Computed values

We ran PBEsol on r²SCAN geometries on the recoil ejection of F from the surface of initially bare TiN(100), then modified (added F: 22.4 per nm²) (kick along the outward normal to the F atom, which has 1 F-Ti bond to the surface and is outermost, 0.71 nm² cell at 0 K) (remark: not checked against measurements) and found that its E_removal (neutral F to infinite separation, unrelaxed) is 5.49 eV.
We ran r2SCAN on the recoil ejection of Cl from the surface of p(2×2)-reconstructed Si(100) slab (initially adsorbate-free, tilted dimers) with Cl added at a surface density of 6.8 nm⁻² (topmost Cl, bonded to 1 surface Si atom, initial velocity along the outward normal, 1.18 nm² supercell, T = 0 K) (remark: this method missed its lab check on differences between elements' cohesive energies) and found that its E_removal (neutral Cl to infinite separation, unrelaxed) is 4.07 eV.
We ran r²SCAN+rVV10 on r²SCAN geometries on the recoil ejection of H from the surface of β-Si3N4(0001) surface with 6.0 OH/nm² and 6.0 NH/nm² (H bonded to 1 surface O atom and 0.07 Å lower than the highest atom, initial velocity along the outward normal, 1.50 nm² supercell, T = 0 K) (remark: not checked against measurements) and found that its E_removal (neutral H to infinite separation, unrelaxed) is 5.18 eV.
When the recoil ejection of H from the surface of α-quartz SiO2(10-10) with 7.6 vicinal silanols per nm² (topmost H, bonded to 1 surface O atom, initial velocity along the outward normal, 1.31 nm² supercell, T = 0 K) is calculated with r²SCAN+rVV10 on r²SCAN geometries (remark: not checked against measurements), the E_removal (neutral H to infinite separation, unrelaxed) is 5.79 eV.
We ran r²SCAN+rVV10 on r²SCAN geometries on the recoil ejection of SiCl from the surface of Cl-terminated Si0.5Ge0.5(100)-(2×1) (one Cl per dimer atom) (kick along the outward normal to the group SiCl as a whole, which has 1 Si-Si and 2 Si-Ge bonds to the surface and whose Si lies 2.05 Å below the highest atom, 1.22 nm² cell at 0 K) (remark: not checked against measurements) and found that its ΔE for removal of neutral SiCl to infinity (all atoms frozen) is 6.05 eV.